Q: What does PBE0 give for InAl2Sb3 in P3m1?
A: The theoretical band gap is 1.75 eV.

Q: What does PW91 give for SnHfO4 in Cmmm?
A: The theoretical band gap is 2.41 eV.